When Al substituting for Zn in Sc4AgZn2In [R-3m] (1 in 8) is calculated with TM (remark: doubtful: it includes the strain energy of another functional's geometry), the substitution energy E_sub is -0.19 eV.